DFT results

formula & symmetry & system & expt. & theory & remark & result \\
\hline
Ca$_{2}$NiWO$_{6}$ & P2$_{1}$/c & (010) surface plane, 11.0 Å film & - & HSEsol & doubtful: it includes the strain energy of another functional's geometry & surface formation energy 1.5 J/m² \\
Ga$_{2}$Se$_{5}$ & C2/m & - & - & SCAN+rVV10 & - & cell volume per atom 25 Å^3/atom \\
cadmium germanium phosphide chalcopyrite & - & selenium substituting for cadmium, 1 in 10 & undoped CdGeP2 (I-42d): band gap 1.8 eV (0 K) & GGA-PBEsol & - & theoretical largest eigenvalue gap in the neighborhood of the Fermi level 0.884 eV; theoretical E$_{LUMO}$ − E$_{HOMO}$ 0.884 eV \\
Ti$_{4}$SnBiN$_{2}$ & P$\bar{6}$m2 & iron substituting for bismuth, 1 in 4 & - & GGA-PBEsol & doubtful & total spin magnetic moment of the cell 1.73 μ_B \\
Hf2NiGeSi & C2/m & - & - & BEEF-vdW & - & DOS near E$_{F}$ (about ±0.4 eV) 0.486 states/eV per atom \\
NbMoAl$_{6}$ & C2/m & (010) surface plane, 9.7 Å film & - & GGA-PBEsol & - & total magnetic moment per atom 0.0 μB/atom \\
In$_{2}$GaP$_{3}$ & Pmm2 & germanium substituting for phosphorus (site 4 of 4), 1 in 12 & - & DSH & - & theoretical E$_{LUMO}$ − E$_{HOMO}$ 0.000 eV \\
Hf$_{3}$Ta$_{2}$NbN$_{6}$ & P3m1 & - & - & HSE06 hybrid DFT & - & DOS near E$_{F}$ (about ±0.4 eV) 0.225 states/eV per atom \\